GGA-PBEsol gives a palladium dopant on a copper site (Pd_{Cu}) (site 3 of 3) in Ti3Cu4Al [Pmm2] (1 in 16) a D(E) averaged from about 0.4 eV below to about 0.4 eV above EF of 0.692 states/eV per atom. PET-OMat-S (machine-learned potential) predicts that the (010) face of AgCuSnTe3 [P21/m] (8.6 Å film) has a surface energy γ of 0.2 J m-2. MACE-MPA-0 (machine-learned potential) gives a neutral Si vacancy (site 3 of 5) in W4MoGe5Si5 [Cm] (30-atom cell, from the pure elements) a defect formation enthalpy ΔHf of 1.6 eV. GGA-PBEsol predicts that Zr substituting for Ti in TiNb2C2 [C2/c] (1 in 6) has a ΔE_sub of 0.3 eV. LDA+SOC predicts that an antimony dopant on a sulfur site (Sb_{S}) in GaSF [Pnnm] (1 in 8) has a total spin moment per cell of 0.994 μ_B, a maximum local spin moment of 0.290 μ_B and a maximum absolute local orbital moment of 0.020 μ_B. optB86b-vdW predicts that a neutral Fe vacancy in Mn5FeGe3 [P63/mcm] (36-atom cell) has a D(E) averaged from about 0.4 eV below to about 0.4 eV above EF of 0.855 states/eV per atom, a spin polarization near EF of -19.04 %, a total spin moment per cell of 59.68 μ_B and a maximum local spin moment of 2.875 μ_B. rev-vdW-DF2 gives a scandium dopant on a titanium site (Sc_{Ti}) in TiV5W2 [I4/mmm] (1 in 4) (remark: doubtful: it includes the strain energy of another functional's geometry) a ΔE_sub of 1.0 eV. r²SCAN gives IrCuAl2 [Cmme] a calculated VBM–CBM gap of 0.0 eV.